First-principles data

Crystal	Symmetry	Case	Theory	Remark	Energy of formation [eV]
In3Al2As2Sb3	Imm2	neutral antimony antisite on the indium site (site 2 of 3), 30-atom cell, chemical potentials of the pure elements	optB88-vdW	doubtful: it includes the strain energy of another functional's geometry	1.53